First-principles data

Measurements on BaSn(PO4)2 (C2/m) find a density of 4.369 g/cm³ (single crystal, 298 K, X-ray density, single-crystal X-ray diffraction). At the DFT (r2SCAN) level, yavapaiite-type BaSn(PO4)2 shows a crystal density of 4.34 g/cc, a decomposition energy (negative if stable) of -44 meV per atom and an atomization energy per atom of 5.49 eV atom⁻¹. At the DFT (r2SCAN) level, Li2Zn3S4 (#115) shows a crystal density of 3.45 g/cc, a decomposition energy (negative if stable) of 56 meV per atom and an atomization energy per atom of 3.26 eV atom⁻¹. At the DFT (r2SCAN) level, Ir3Sn3B (#189) shows a crystal density of 13.02 g/cc, a decomposition energy (negative if stable) of 228 meV per atom, an atomization energy per atom of 5.40 eV atom⁻¹ and an electronic density of states at the Fermi level N(EF) of 0.50 per eV per atom. At the DFT (r2SCAN) level, ZrPd3 (#221) shows a crystal density of 10.65 g/cc, a decomposition energy (negative if stable) of 27 meV per atom, an atomization energy per atom of 5.31 eV atom⁻¹ and an electronic density of states at the Fermi level N(EF) of 0.25 per eV per atom. Measurements on NbRhSn (F-43m) find a density of 9.06 g/cm³ (AgAsMg type, powder, X-ray density). At the DFT (r2SCAN) level, NbRhSn (F-43m) shows a crystal density of 8.91 g/cc, a decomposition energy (negative if stable) of -171 meV per atom and an atomization energy per atom of 5.62 eV atom⁻¹. According to DFT (r2SCAN), U2W3Si4 (#14) has a crystal density of 12.55 g/cc, a decomposition energy (negative if stable) of -43 meV per atom, an atomization energy per atom of 6.29 eV atom⁻¹ and an electronic density of states at the Fermi level N(EF) of 0.67 per eV per atom. According to DFT (r2SCAN), L21 Ni2CuSb has a crystal density of 9.67 g/cc, a decomposition energy (negative if stable) of 67 meV per atom, an atomization energy per atom of 4.00 eV atom⁻¹ and an electronic density of states at the Fermi level N(EF) of 0.47 per eV per atom. At the DFT (r2SCAN) level, barium imide (#62) shows a crystal density of 4.75 g/cc, a decomposition energy (negative if stable) of -77 meV per atom and an atomization energy per atom of 3.79 eV atom⁻¹.